Q: What does HSE12 give for the (100) surface of TiTa [Cmmm] (9.3 Å film) (remark: doubtful: it includes the strain energy of another functional's geometry)?
A: The surface energy σ is 2.31 J/m^2.

Task: estimate the GAM result for intermetallic TiIrAu (100) [C2/m, monoclinic] (film 17.4 angstroms in thickness) (remark: doubtful: it includes the strain energy of another functional's geometry).
Answer: surface energy σ 1.65 J/m^2

Q: What does r²SCAN give for intermetallic Fe$_2$Pt$_3$ (010) [Fdd2, orthorhombic] (film 9.7 angstroms in thickness) (remark: doubtful: it includes the strain energy of another functional's geometry)?
A: The surface energy σ is 1.88 J/m^2.

Q: What does r²SCAN give for intermetallic TiAgZnIn (110) [P4mm, tetragonal] (film 4.2 angstroms in thickness)?
A: The surface energy σ is 1.16 J/m^2.

Q: What does PET-MAD-S 1.6 (machine-learned potential) give for intermetallic Zr$_2$AuZn (110) [P4/mmm, tetragonal] (film 6.6 angstroms in thickness)?
A: The surface energy σ is 1.69 J/m^2.

Q: What does PBEsol give for a (110) slab of cesium uranium gold telluride CsUAuTe$_3$ [Cmcm, orthorhombic] (film 4.2 angstroms in thickness)?
A: The surface energy σ is 0.48 J/m^2.

Q: What does N12 give for intermetallic FeRh$_3$Al$_2$ (101) [P4/mmm, tetragonal] (film 11.2 angstroms in thickness) (remark: doubtful: it includes the strain energy of another functional's geometry)?
A: The surface energy σ is 2.64 J/m^2.

Task: estimate the vdW-DF-cx result for a (010) slab of sodium gold selenide NaAuSe$_2$ [P2$_1$/c, monoclinic] (film 12.5 angstroms in thickness) (remark: doubtful: it includes the strain energy of another functional's geometry).
Answer: surface energy σ 0.85 J/m^2